DFT results

| formula | theory | valence offset (film less substrate) [eV] | conduction offset (film less substrate) [eV] |
|---|---|---|---|
| P63/mmc molybdenum disulfide (0001)/P63mc beryllium oxide (0001)A | r2SCAN+rVV10 with HSE06 band edges | 1.75 | -6.40 |
| P-1 calcium pyrovanadate (001)/Pm-3m potassium magnesium fluoride (110) | r2SCAN+rVV10 with HSE06 band edges | 1.87 | -3.42 |